Calculated properties

Within DFT-HSE06, nitrogen in an interstitial position (N(i)) in HZO (space group Pc) (M_tot = 0 μ_B at q = -1, M_tot = 1 μ_B at q = -2) (remark: one charge is never the lowest (negative U); the carrier changes its orbital on the way; the host also self-traps holes; from an extrapolated curve; such barriers missed their lab check, and real ones can be far lower) is found to have a Marcus capture barrier (hole capture at charge -2) of 0.11 eV.

Within G0W0@ωB97X-D3(BJ)//ωB97X-D3(BJ), gaseous HfBr (name: hafnium monobromide) (remark: not checked against measurements) is found to have a binding energy of occupied level 1 (counted from the highest, with levels of like energy grouped) of 6.9 eV, a binding energy of occupied level 2 (counted from the highest, with levels of like energy grouped) of 7.0 eV, a binding energy of occupied level 3 (counted from the highest, with levels of like energy grouped) of 7.6 eV, a binding energy of occupied level 4 (counted from the highest, with levels of like energy grouped) of 11.1 eV, a binding energy of occupied level 5 (counted from the highest, with levels of like energy grouped) of 12.3 eV and a binding energy of occupied level 6 (counted from the highest, with levels of like energy grouped) of 23.6 eV.

the gas-phase protolysis Hf(CH3O)3(OH) + H2O → Hf(CH3O)2(OH)2 + CH3OH was studied in transition-state theory with Eckart tunneling on CCSD(T)//ωB97X-D3(BJ) (remark: the same calculation in ωB97M-V missed its lab check on rates; overstated, as the saddle lies below the reactants; its basis overbinds saddles with such heavy atoms, so the barrier is probably too low), where its log10 of the rate constant in cm³ molecule⁻¹ s⁻¹ (100 °C, high-pressure limit) equals -12.8, its log10 of the rate constant in cm³ molecule⁻¹ s⁻¹ (200 °C, high-pressure limit) equals -13.0, its log10 of the rate constant in cm³ molecule⁻¹ s⁻¹ (300 °C, high-pressure limit) equals -13.0 and its log10 of the rate constant in cm³ molecule⁻¹ s⁻¹ (400 °C, high-pressure limit) equals -13.0.

Within HSE06 on r²SCAN geometries, an O atom (bonded to 3 Ga and 1 Zn; to 2 Ga and 1 Zn without the defect; 2.62 Å from the defect) at interstitial H (charge -1; as H on metal; nearest metals Ga at 1.6 Å, Zn at 2.2 Å, Ga at 2.5 Å, Zn at 2.9 Å and Zn at 3.0 Å) in non-crystalline Ga-Zn oxide of metal composition Ga:Zn = 1:1 (remark: such values missed their lab check; a learned potential made the glass; usually not the lowest form at this charge) is found to have a quadrupole coupling C_Q of ¹⁷O of 2.70 MHz.

A Zn atom (bonded to 4 O; 2.10 Å from the defect) at an O vacancy (charge +2; the missing O was bonded to 2 In and 2 Zn; nearest metals Zn at 2.1 Å, In at 2.3 Å, In at 2.3 Å, Zn at 2.4 Å and Zn at 3.5 Å) in a-InGaZnO (In:Ga:Zn = 2:1:3) was studied in HSE06 on r²SCAN geometries (remark: such values missed their lab check; a learned potential made the glass), where its quadrupole coupling C_Q of ⁶⁷Zn equals 26.8 MHz.

A Ga atom (bonded to 4 O; 3.86 Å from the defect) at an O vacancy (charge +2; the missing O was bonded to 1 In and 2 Ga; nearest metals Ga at 2.1 Å, In at 2.1 Å, Ga at 2.2 Å, Ga at 2.6 Å and Ga at 3.4 Å) in non-crystalline In-Ga oxide of metal composition In:Ga = 1:2 was studied in DFT-r2SCAN (remark: such values missed their lab check; a learned potential made the glass), where its quadrupole coupling C_Q of ⁷¹Ga equals 21.6 MHz and its field-gradient asymmetry η equals 0.51.

Within r²SCAN on HSE06 geometries, silicon incorporated on the boron sublattice adjacent to a boron vacancy (Si(B)–V(B)) in h-boron nitride (at the measured lattice, charge -1, spin 1/2, about C1 symmetry, nucleus: B with 3 N at 1.39 to 1.47 Å, 3.89 Å from the atom with the most spin) is found to have a quadrupole coupling eQVzz/h of ¹¹B of 3.49 MHz and a net spin on the atom (in its Voronoi cell) of 0.011 electrons.

Within optB86b-vdW on r²SCAN geometries, tantalum incorporated on the aluminum sublattice (Ta(Al)) in AlMo3 (space group Pm-3n) (remark: not checked against measurements) is found to have a solution energy (against bulk Ta and bulk Al) of 1.32 eV.

Within rev-vdW-DF2//r²SCAN+rVV10, the reaction Hf(acnac)3* + F* → Hf vacancy + HfF(acnac)3(g) (acnac = 4-iminopent-2-en-2-olate) at a top Hf atom (originally bonded to 6 F) on HfF4(100) surface (periodic surface cell, 1.52 nm² in area) (remark: not checked against measurements; a state may be metastable) is found to have a desorption energy of the etch product of 2.35 eV.

Ru(C2H4)Cl3 adsorbed on Al/Ru-terminated RuAl(110) was studied in rev-vdW-DF2, where its Ru-H bond length within the adsorbate equals 1.84 Å, its C-H bond length within the adsorbate equals 1.17 Å and its longest Ru-Cl bond length within the adsorbate equals 2.41 Å.

Within ωB97X-D3(BJ), the transition state of the gas-phase abstraction Ir(cod)Cp + CH3 → Ir(cyclo[CH2CH2CHCHCH2CHCHCH])Cp + CH4 (doublet path; cod: 1,5-cyclooctadiene) is found to have a magnitude of the imaginary frequency of 1599 cm-1, a total Hirshfeld charge on the first reactant's atoms of 0.04 e and a net spin population on the first reactant's atoms of 0.46.

rupture of the silicon–oxygen bond of the low-k organosilicate model compound Si(CH3)F2-OSiH3 by the HF2⁻ anion in an aqueous medium (3 additional explicit H₂O, etchant at 1 mol L⁻¹, associative reaction path) was studied in ωB97M-V/C-PCM//B3LYP-D4 (remark: this method missed its lab check; the change with temperature is unreliable; the vibrations don't confirm a saddle), where its log10 of the Eyring rate per bond in s⁻¹ (80 °C, 1 mol/L of etchant) equals 2.9.

Within DFT-PBEsol, a-Ru72Mo18N10 (formed by rapid cooling of the melt) (remark: a learned potential made the glass) is found to have a typical distance from N to the nearest N of 2.86 Å, a typical distance from N to the nearest Mo of 2.06 Å, a typical distance from N to the nearest Ru of 1.98 Å, a typical distance from Mo to the nearest Mo of 2.90 Å, a typical distance from Mo to the nearest Ru of 2.54 Å and a typical distance from Ru to the nearest Ru of 2.53 Å.

In on Ge's site next to a vacancy of Ge in diamond-cubic Ge (space group Fd-3m) (at the measured lattice, charge 0, spin 1/2, about C2h symmetry, nucleus: Ge with 4 Ge at 2.45 to 2.46 Å, 8.22 Å from the atom with the most spin, mean of 2 alike) was studied in DD-PBE0 on HSE06 geometries (remark: probably depends on the cell's size; sensitive to the k-mesh; the isotropic part lacks core polarization), where its isotropic ⁷³Ge hyperfine coupling a equals -6.09 MHz and its axial ⁷³Ge hyperfine coupling b (A∥ = a + 2b) equals -0.10 MHz.

Within HISS, an O vacancy near the a-HfO2/monolayer-MoS2 interface (at a depth of 3.0 Å in amorphous HfO2 from interface 2, 4-fold coordinated by Hf) (remark: one site in one model; shallow levels aren't counted; a nearby site is lower; a lower state of another sort isn't counted; a lower structure may be missing) is found to have a stable charge across the gap of monolayer MoS2 of 2 e.

Within RPBE on r²SCAN+rVV10 geometries, one Sc atom on unsupported monolayer h-BN with a hole formed by removing one N and its three neighbours, its 6 rim atoms replaced with O (remark: the same calculation in r2SCAN+rVV10 missed its lab check) is found to have a binding energy (at its deepest site, against the free atom, positive if bound) of 0.94 eV, an energy relative to the free atom (at the transition state for passing through) of -0.57 eV, an energy relative to an adatom on the pristine sheet (at its deepest site) of -1.01 eV and an energy relative to an adatom on the pristine sheet (at the transition state for passing through) of -0.64 eV.

Within DFT-HSE06, a Si atom (bonded to 1 O at 1.65 Å and 3 Si at 2.33 to 2.37 Å; bonded to the added O; 1.9 Å into the Si from the Si/SiO2 interface at the channel's upper face) at interstitial O (charge 0; 0.8 Å into the Si from the Si/SiO2 interface at the channel's upper face) in a stack of HfO2 on SiO2/Si(001) (remark: one small model of the interface) is found to have an intrinsic-atomic-orbital (IAO) charge of Si (ground state) of 0.48 e.

Within optB88-vdW//rev-vdW-DF2, SiH2Cl2 on Mo3Si(110) with Si termination and an F precoverage of 14.8 per nm² (slab area 1.35 × 10⁻¹⁴ cm² per cell) (remark: the same calculation in rev-vdW-DF2 missed its lab check on clean surfaces; the surface itself rearranges; the layer rearranges into a lower form than its reference; it may split as it lands; an adsorbed state may be short-lived; may include a further rebuilding of the surface; it binds differently on the clean surface) is found to have a change in adsorption energy from the clean surface (positive if weaker) of 0.98 eV.

The band of the bend of OH bonded to Al and Si (the higher in wavenumber of 2 such; one mode per cell) at the reacting site after the step O-SiMe3* + AlMe3 → O-AlMe2* + SiMe4 (earlier: SiMe3(NMe2) binds at O-H and loses NMe2 as HNMe2) on SiO2(101) (α-cristobalite, 4.9 single silanols/nm²) (computational cell 1.6 nm² in area) was studied in rev-vdW-DF2 (remark: such values missed their lab check in r2SCAN+rVV10; the product may have lower forms), where its harmonic wavenumber equals 1162 cm-1.

Within HSE06 ΔSCF on r²SCAN+rVV10 geometries, a surface Al atom (bonded to 3 O, and to F of the adsorbate; 0.5 Å above the adsorbate-free surface's top heavy atom) beside the adsorbed product of the step WF5* → WF4* + F* (earlier: WF6 dissociates at its bond to F) on bare α-Al2O3(0001) (coverage 0.73 per nm²) (remark: its lab check passed, but had no case like this; its calibration, in a metal, may not carry over; the product may have lower forms) is found to have a core-level Al 2p3/2 binding energy (from the vacuum level of the adsorbate-free surface, calibrated to one measured line) of 77.57 eV.

Within DFT-PBEsol, the band of the symmetric C-H stretch of CH3 bonded to Si (one mode per cell) at the reacting site after the step SiH3CH3(g) → SiH3* + CH3* (at two bonded surface atoms (bare Si and bare Si)) on otherwise hydrogen-terminated Si(110) surface (computational cell 1.3 nm² in area) (remark: the product may have lower forms) is found to have a harmonic wavenumber of 2939 cm-1.

a shorted capacitor of tetragonal (P4mm) BaTiO3 (001) on SrO-ended SrRuO3(001) and under Pd(001) (17 cation planes thick, ending in TiO2, cubic perovskite SrRuO3 and fcc Pd strained to fit the film, abrupt single-domain model, polarized away from the top interface, reached by spontaneous reversal from the opposite polarity) was studied in r²SCAN+rVV10 (remark: not checked against measurements; sensitive to spin; a band edge is near the Fermi level in r2SCAN+rVV10, so carriers may spill into the film), where its electric displacement field in the film's middle equals 30.5 μC/cm².

Within LAK on r²SCAN geometries, a Ga atom (bonded to 4 O; to 5 O without the defect; 2.46 Å from the defect) at interstitial H (charge +1; as a hydroxyl; nearest metals Ga at 2.4 Å, Ga at 2.5 Å, Ga at 2.7 Å, Ga at 3.0 Å and Ga at 3.5 Å) in amorphous Ga2O3 (remark: such values missed their lab check; a learned potential made the glass; includes a lasting rearrangement of the glass) is found to have a quadrupole coupling C_Q of ⁷¹Ga of 23.9 MHz.

Within PBEsol on HSE06 geometries, gallium incorporated on the silicon sublattice (Ga(Si)) in β-silicon carbide (3C polytype, charge 0, spin 1/2, about C3v symmetry, nucleus: Si with 4 C at 1.88 to 1.89 Å, 3.47 Å from the atom with the most spin, mean of 3 alike) (remark: the isotropic part lacks core polarization) is found to have an isotropic ²⁹Si hyperfine coupling a of 4.04 MHz and an axial ²⁹Si hyperfine coupling b (A∥ = a + 2b) of -0.20 MHz.

Within DFT-HSE06, a Ge vacancy defect near the (001) Ge/GeO2 interface (site with 4 bonded Ge neighbours, 5.1 Å into Ge from interface 1) (remark: one site in one model; one charge is only metastable; a nearby site is lower; a lower state of another sort isn't counted; not converged with the cell's size; this method missed its lab check) is found to have a vertical level above valence band of Ge (charge -3 to -4) of 1.15 eV, a relaxation energy after the vertical transition (charge -3 to -4) of 0.15 eV, a vertical level above valence band of Ge (charge -4 to -3) of 0.91 eV, a relaxation energy after the vertical transition (charge -4 to -3) of 0.09 eV and a mass-weighted displacement ΔQ between the charge states (-3/-4) of 3.2 amu^½ Å.

An ordered monolayer of the amine C4H11N (R-NH2 → RNH2*, R = butyl) on unpassivated (001) face of β-Mo2N was studied in BEEF-vdW on rev-vdW-DF2 geometries (remark: this kind of calculation missed its lab check; r2SCAN+rVV10's magnetism here may be an artefact), where its packing density with the lowest energy per molecule (out of 3.69 and 5.54) equals 3.69 molecules/nm².

Within r²SCAN on HSE06 geometries, Mn on Hf's site in HfSiO4 (space group I41/amd) (charge -1, spin 2, about C2v symmetry, nucleus: O with 1 Si at 1.64 Å, 1 Mn at 1.97 Å and 1 Hf at 2.28 Å, 1.97 Å from the atom with the most spin, mean of 2 alike) (remark: in a test radical the isotropic part was over 25% off the all-electron value) is found to have an isotropic ¹⁷O hyperfine coupling a of 2.65 MHz and an axial ¹⁷O hyperfine coupling b (A∥ = a + 2b) of 1.34 MHz.

Os on Ti's site in rutile TiO2 (space group P42/mnm) (charge +1, spin 3/2, about D2h symmetry, nucleus: O with 3 Ti at 1.95 to 1.96 Å, 4.08 Å from the atom with the most spin, mean of 8 alike) was studied in r²SCAN on HSE06 geometries (remark: in a test radical the isotropic part was over 25% off the all-electron value), where its isotropic ¹⁷O hyperfine coupling a equals -0.24 MHz and its axial ¹⁷O hyperfine coupling b (A∥ = a + 2b) equals -0.25 MHz.

Within DFT-r2SCAN, Cl on O's site in cubic Y2O3 (space group Ia-3) (net spin 0 μB at charge +1 and 1 μB at charge 0) (remark: the host also self-traps holes; such barriers missed their lab check, and real ones can be far lower) is found to have a classical capture barrier from the configuration-coordinate curves (hole capture at charge 0) of 1.90 eV.

Within optB86b-vdW, a 5-layer stack of InSe in AbbA BccB CaaC BccB AbbA stacking (sites labeled bottom to top, uppercase for anions and lowercase for cations) (remark: not checked against measurements; sensitive to the choice of valence shells) is found to have an interlayer binding energy (per interface) of 18.84 meV/Å².

polar orthorhombic (Pca21) HfO2 with Sc on 12.5% of the cation sites and W on 6.25% of the cation sites (stress-free, one quasi-random Hf26Sc4W2O64 cell, single domain, axis 1 the long one and 3 along the polarization as counted from fluorite) was studied in r²SCAN+rVV10 (remark: not checked against measurements), where its elastic constant C44 equals 93 GPa, its elastic constant C55 equals 87 GPa and its elastic constant C66 equals 126 GPa.

Boron in an interstitial position (B(i)) in molybdenum mononitride (space group Pnma) (other low-energy B position, CN = 3 (N), 1.65 Å to the nearest regular N lattice site) was studied in DFT-r2SCAN (remark: rough, from a coarse k-mesh), where its relaxation volume equals 6.6 Å³.